Computed values

## the transition state of the gas-phase ligand exchange WOCl4 + In(CH3)3 → WO(CH3)Cl3 + In(CH3)2Cl, singlet path, step 2 of 2
ωB97X-D3(BJ) results
scissile W–Cl bond distance: 2.91 angstrom
Mayer bond order (MBO) of the W–Cl bond cleaved during the reaction: 0.31
scissile In–C bond distance: 2.83 angstrom
Mayer bond order (MBO) of the In–C bond cleaved during the reaction: 0.15
W–C distance (bond formed in the reaction): 2.22 angstrom
W-C MBO (bond formed on reaction): 0.91

## transition state (TS) of WCl5(g) + SiH3OH(g) → W(OSiH3)Cl4(g) + HCl(g), doublet path; second reactant: a molecular model of a lone silanol, in its smallest model; surface modeled: silica
ωB97X-D3(BJ) results
r(W–Cl) for the bond being broken: 2.59 angstrom
W-Cl Mayer bond order (breaking bond): 0.51
r(H–O) for the bond being broken: 1.30 angstrom
H-O Mayer bond order (breaking bond): 0.31
length of the forming W–O bond: 1.98 angstrom
Mayer's bond order for the nascent tungsten-oxygen bond: 0.75